Computed values

Task: estimate the r2SCAN result for Ca/Hf co-doped rocksalt Al₀.₆₇Sc₀.₃₃N with 4.17% Ca and 4.17% Hf on the cation sites (no applied stress, one SQS realization with cell contents Al₂₈Sc₁₆Hf₂Ca₂N₄₈) (remark: not checked against measurements).
Answer: unit-cell parameter a 4.281 Å

Q: What does r2SCAN+rVV10 give for polar orthorhombic (Pca21) Hf0.5Zr0.5O2 with Al on 6.25% of the cation sites and P on 6.25% of the cation sites (stress-free, one quasi-random Hf14Zr14Al2P2O64 cell) (remark: not checked against measurements)?
A: The unit-cell parameter a is 5.259 Å, the b-axis length is 5.006 Å and the c-axis lattice constant is 5.075 Å.

Q: What does r2SCAN give for polar orthorhombic (Pca21) ZrO2 with Sn on 6.25% of the cation sites ((001) film at -2% biaxial strain, one quasi-random Zr30Sn2O64 cell) (remark: not checked against measurements)?
A: The unit-cell parameter a is 5.191 Å, the b-axis length is 4.966 Å and the c-axis lattice constant is 5.160 Å.

Q: What does r2SCAN give for Mg+Ti co-substituted Al₀.₆₇Sc₀.₃₃N in the zinc blende structure (cation site fractions: Mg 4.17%, Ti 4.17%) (no applied stress, one SQS realization with cell contents Al₂₈Sc₁₆Ti₂Mg₂N₄₈) (remark: not checked against measurements)?
A: The unit-cell parameter a is 4.560 Å.

Task: estimate the LDA result for rock salt Zn0.67Mg0.33O with Se on 4.17% of the anion sites (stress-free, one quasi-random Zn32Mg16O46Se2 cell) (remark: not checked against measurements).
Answer: unit-cell parameter a 4.253 Å

Task: estimate the r2SCAN result for Ca-Si co-doped h-BN-like GaN (16.7% Ca, 16.7% Si of cation sites), constrained to be planar (on a wurtzite-phase (0001) template at +2% epitaxial strain, single quasirandom Ga₃₂Ca₈Si₈N₄₈ supercell) (remark: not checked against measurements).
Answer: unit-cell parameter a 3.306 Å and c-axis lattice constant 4.919 Å